DFT results

Within rev-vdW-DF2, the reaction MoO2(acac)2* → MoO(acac)2* + O* on Mo(321) precovered with 5.4 CO per nm² (1.67 nm² cell, acac: acetylacetonate) (remark: the surface itself rearranges; the layer rearranges into a higher form than its reference, and a lower one may exist) is found to have a Mo-O distance in the transition state (breaking bond) of 2.10 Å, a magnitude of the transition state's imaginary frequency (rigid slab) of 89 cm-1, a net Bader charge on the adsorbate in the transition state of -1.81 e and a zero-point correction to the forward barrier of 0.05 eV.

Within rev-vdW-DF2, SiBr₃N(CH₃)₂ on ZrSi₂(021) (axes c < a < b), Si termination is found to have a zero-point energy change on adsorption of 0.02 eV, a net Bader charge on the adsorbate of -0.03 e, a work function change on adsorption (one adsorbate per 0.92 nm²) of -0.52 eV and a highest harmonic wavenumber of the adsorbate of 3030 cm-1.

Within harmonic transition-state theory on rev-vdW-DF2, the reaction SiHCl3* → SiHCl2* + Cl* on Ni-terminated δ-Ni2Si(100) (axes b < a < c) precovered with 5.7 Cl per nm² (supercell area of 1.05 nm²) (remark: this method missed its lab check on clean surfaces' barriers; the layer rearranges into a higher form than its reference, and a lower one may exist; the barrier may be too high, as the path starts above the reactants' lowest state) is found to have a log10 of the backward rate constant in s⁻¹ (300 °C, per site at unit coverages) of 1.8.

the aqueous cleavage of the Si-C bond of Si(OH)2F-CH2SiH3 (a cluster model of SiC or SiCO) by water (helped by ethylenediamine) (microsolvated by 3 extra waters, 1 mol/L etchant, associative route, not the most favorable path found) was studied in r²SCAN-D4/SMD//B3LYP-D4 (remark: this method missed its lab check), where its Gibbs energy barrier at 25 °C (largest rise from the reactants or any minimum reached first) equals 115.4 kJ/mol.

Within RPBE//rev-vdW-DF2, the reaction Hf(MeCp)(CH3)* → Hf(CH3)* + (MeCp)* on Si-terminated HfSi(210) (axes b < c < a) is found to have an activation barrier from the adsorbed reactant of 2.48 eV.

Within DD-r²SCAN, a copper–scandium defect pair (Cuᵢ–Sc_Hf) in monoclinic hafnia (P2₁/c, no. 14) (M_tot = 1 μ_B at q = +1, M_tot = 0 μ_B at q = 0) (remark: such values missed their lab check) is found to have a relaxation energy (charge +1, from the geometry of charge 0) of 1.74 eV, a Huang Rhys factor (charge +1, from the geometry of charge 0) of 66, an effective phonon energy (charge +1, along the +1/0 configuration coordinate) of 23 meV, a relaxation energy (charge 0, from the geometry of charge +1) of 1.43 eV, a Huang Rhys factor (charge 0, from the geometry of charge +1) of 61 and an effective phonon energy (charge 0, along the +1/0 configuration coordinate) of 20 meV.

Within PBEsol ΔSCF on r²SCAN+rVV10 geometries, an O atom (bonded to C and Ti, and to Cu of the surface; one of 2 alike) of intact adsorbed Ti(OMe)4 on clean Cu(111) (θ = 1.14 nm⁻²) (remark: not checked against measurements) is found to have a core-level O 1s binding-energy shift (relative to O bonded to C and Ti in gaseous Ti(OMe)4, after adding the adsorbate-free surface's work function) of -0.39 eV.

Within PBE0-D3(BJ)//ωB97X-D3(BJ), the gas-phase protolysis Pt(CH3)3Cp + CH3OH → Pt(CH3O)(CH3)3 + CpH (remark: the same calculation in ωB97M-V missed its lab check on activation energies; the saddle lies below the separated products) is found to have an activation enthalpy at 298 K (from separated reactants, singlet path) of 80.0 kJ/mol.

ZnO, layered hexagonal, buckling suppressed by constraint, Ca dopant on 25% of cation sites (0% biaxial strain relative to the wurtzite phase's (0001) plane, one Zn₃₆Ca₁₂O₄₈ SQS cell) was studied in r²SCAN+rVV10 (remark: not checked against measurements), where its lattice constant a equals 3.370 Å and its lattice constant c equals 4.779 Å.

Within DFT (r2SCAN), the P6₃mc phase of GaN with 1.39% of its nitrogen atoms replaced by phosphorus (6.1×10²⁰ cm⁻³) (neutral dopants in a periodic supercell, undoped r2SCAN lattice parameters, without SOC) (remark: not checked against measurements) is found to have a dopant scattering potential for electrons (rms matrix element times cell volume, between states 0.40 Å⁻¹ apart and 0.65 eV from the band edge) of 27 eV Å³.

A fluorine–boron defect pair (F_O–B_Si) in hafnium silicate (I4₁/amd, no. 141) (charge +1, spin 1/2, about Cs symmetry, nucleus: F with 2 Hf at 2.10 to 2.23 Å, 1 B at 2.23 Å and 1 O at 2.39 Å, part of the defect, 2.42 Å from the atom with the most spin) was studied in PBEsol on HSE06 geometries (remark: in a test radical the isotropic part was over 25% off the all-electron value), where its isotropic ¹⁹F hyperfine coupling a equals -12.8 MHz and its axial ¹⁹F hyperfine coupling b (A∥ = a + 2b) equals -2.29 MHz.

Within HSE06-D3(BJ)//r²SCAN+rVV10, the ligand transfer F* + SiCl(CH3)3 → Cl* + SiF(CH3)3, which hands Cl to a top Zr atom (originally bonded to 6 F) on ZrF₄ (β polymorph), (100) surface (1.54 nm² supercell) (remark: not checked against measurements) is found to have an energy of the most strongly bound state found (relative to the separated reactants) of -1.30 eV and a reaction energy (from the most strongly bound state found to the separated products) of 1.18 eV.

Cobalt substituting for titanium in rutile titanium dioxide (charge +2, spin 3/2, about Cs symmetry, nucleus: Co with 6 O at 1.81 to 1.91 Å, part of the defect, 1.83 Å from the atom with the most spin) was studied in DD-PBE0 on HSE06 geometries (remark: a lower, rearranged state exists), where its net spin on the atom (in its Voronoi cell) equals 0.624 electrons.

the reaction OC(O)CHC(O)O* → OC(O)CC(O)O* + H* on Pt(111) was studied in harmonic transition-state theory on RPBE//rev-vdW-DF2, where its log10 of the forward rate constant in s⁻¹ (200 °C) equals 7.9, its log10 of the forward rate constant in s⁻¹ (300 °C) equals 8.9, its log10 of the forward rate constant in s⁻¹ (400 °C) equals 9.6 and its log10 of the backward rate constant in s⁻¹ (300 °C, per site at unit coverages) equals 6.8.

A lanthanum–germanium defect pair (La_Zr–Ge_Zr) in monoclinic zirconium dioxide (charge 0, spin 1/2, about C1 symmetry, nucleus: Zr with 7 O at 2.02 to 2.37 Å, 2.13 Å from the atom with the most spin) was studied in PBEsol on HSE06 geometries (remark: a lower, rearranged state exists; the isotropic part lacks core polarization), where its axial ⁹¹Zr hyperfine coupling b (A∥ = a + 2b) equals -0.63 MHz.

B on Ga's site next to a vacancy of As in zinc-blende GaAs (F-43m) (net spin 0 μB at charge +1 and 1 μB at charge 0, in a metastable form at charge 0) was studied in DFT (r2SCAN) (remark: such barriers missed their lab check, and real ones can be far lower), where its classical capture barrier from the configuration-coordinate curves (electron capture at charge +1) equals 0.01 eV, its Marcus capture barrier (electron capture at charge +1) equals 0.00 eV and its Marcus capture barrier (hole capture at charge 0) equals 0.65 eV.